{"formula": "ScIn2AlN4", "case": "(010) film, about 8 Å thick (on the ordered crystal's own axes), with P for the outermost N", "xc": "PBEsol", "mean nearest-neighbour distance [Å]": 2.018, "geometric thickness (center to center of the outermost atoms) [Å]": 8.446, "minimum distance d_min from a substitution site to any atom in the rest of the slab [Å]": 2.356}
{"formula": "mohite (dicopper tin trisulfide)", "case": "(010) slab, 11.4 Å thin film", "xc": "PBEsol", "mean nearest-neighbour distance [Å]": 2.269, "slab thickness between the outermost nuclei [Å]": 9.570, "shortest interatomic contact [Å]": 2.191}